First-principles data

[revPBE] In₃As₂Sb in No. 119, Ge(Sb) center, 1 in every 5 substituted (remark: doubtful: it includes the strain energy of another functional's geometry): energy of substitution = 0.87 eV
[DFT-PBE] Pb₂SSe in No. 123, (1 1 0)-oriented surface, 6.0 Å thick layer: ionisation energy = 4.29 eV
[DFT-PBE] Hf₃ZrN₄ in No. 44, (1 0 0)-oriented surface, 6.2 Å thick layer (remark: doubtful: it includes the strain energy of another functional's geometry): γ_surf = 2.71 J/m²
[DFT-HSE06] BaSrCoMnO₅ in No. 47: magnetic moment = 0.67 μB/atom
[DFT-PBE] ScNbH₂ in No. 47, Va(Nb)× center, simulation box of 32 atoms: N(E) within ~0.4 eV of E_F = 0.479 states/eV per atom
[PW91] Ta₃Cu in No. 221, (1 1 1)-oriented surface, 7.0 Å thick layer (remark: doubtful: it includes the strain energy of another functional's geometry): γ_surf = 2.41 J/m²
[DFT (LDA)] BiSbTe₃ in No. 160, Si(Bi) center, 1 in every 7 substituted: theoretical gap between the highest occupied and lowest unoccupied levels = 0.000 eV
[DFT-r2SCAN] SrAl2Si2 in P-3m1, neutral Sr vacancy, 30-atom cell: N(E) within ~0.4 eV of E_F = 0.224 states/eV per atom
[PET-OMat-S (machine-learned potential)] Ni₂Cu₃ in No. 12: volume = 11.3 Å³/atom
[DFT-PBE] MoSiC₂ in No. 186, Ta(Mo) center, doped with 5.56% tantalum (remark: doubtful: the cells may differ in a second way, such as a distortion that only some of them made, so their differences needn't come from the stated change): a = 3.119 Å, cell length c = 11.17 Å, average distance from the dopant site to its 4 nearest neighbors = 2.100 Å, volumetric strain based on volume per atom = 0.269 %
[RPBE] zabuyelite (Li₂CO₃) in No. 15, (0 0 1)-oriented surface, 11.5 Å thick layer (remark: doubtful: it includes the strain energy of another functional's geometry): γ_surf = 0.13 J/m²
[MACE-MPA-0 (machine-learned potential)] PdNiSi₂ in No. 4: volume = 12.7 Å³/atom